DFT results

Q: What does ωB97X-D3(BJ) give for gaseous LaF2⁻ (singlet, anion of: lanthanum difluoride) (remark: the ion may have a lower form)?
A: The La-F distance (center to ligand) is 2.168 Å and the F-La-F angle is 109 degrees.